Within DFT (PBEsol), the point defect Va_F× (site 1 of 4) in monoclinic TlInTiF6 (space group Cm, no. 8) (relative to the pure elements, supercell of 36 atoms) is found to have a ΔE_f of 4.79 eV.
Within DFT (PBEsol), the point defect Va_S× (next to 2 Mg and 2 Zn) in trigonal MgZn2S3 (space group P31m, no. 157) (relative to the pure elements, supercell of 36 atoms) is found to have a ΔE_f of 3.64 eV.
Within MS-PBEl, the point defect Va_S× in trigonal TaWSSe3 (space group P-3m1, no. 164) (relative to the pure elements, supercell of 36 atoms) (remark: doubtful: it includes the strain energy of another functional's geometry) is found to have a ΔE_f of 3.45 eV.
A neutral Sr vacancy in SrAgIn2 (space group Cmcm) (32-atom cell, from the pure elements) was studied in DFT (r2SCAN), where its ΔE_f equals 2.37 eV.
A neutral Si vacancy (site 3 of 3) in Sn2GeSi (space group Cm) (24-atom cell, from the pure elements) was studied in PET-MAD-S 1.6 (machine-learned potential), where its ΔE_f equals 1.90 eV.
Within SevenNet-0 (machine-learned potential), the point defect S_i× in monoclinic Y4InS2 (space group P21/m, no. 11) (relative to the pure elements, supercell of 28 atoms) is found to have a ΔE_f of -2.88 eV.
The point defect Po_i× in trigonal SrPtPoO6 (space group P312, no. 149) (relative to the pure elements, supercell of 27 atoms) was studied in DFT (r2SCAN), where its ΔE_f equals 2.29 eV.
Within hybrid DFT (HSE06), the point defect Sc_In× in monoclinic YSc3In2N6 (space group P2/m, no. 10) (relative to the pure elements, supercell of 24 atoms) (remark: doubtful: it includes the strain energy of another functional's geometry) is found to have a ΔE_f of -4.68 eV.
Within DFT (PBEsol), a neutral Al-on-Ag antisite in NiAgCu4Al2 (space group R3m) (32-atom cell, from the pure elements) is found to have a ΔE_f of -0.54 eV.
Within DFT (r2SCAN), a neutral Pt-on-Mg antisite in MgPt5Sn (space group P4/mmm) (28-atom cell, from the pure elements) is found to have a ΔE_f of 2.63 eV.
Within DFT (r2SCAN), the point defect C_i× in orthorhombic Si3CGe2 (space group Imm2, no. 44) (relative to the pure elements, supercell of 30 atoms) is found to have a ΔE_f of 1.70 eV.
The point defect Va_Ta× in monoclinic TaNb4TiC3 (space group Cm, no. 8) (relative to the pure elements, supercell of 36 atoms) was studied in DFT (PBEsol), where its ΔE_f equals 5.30 eV.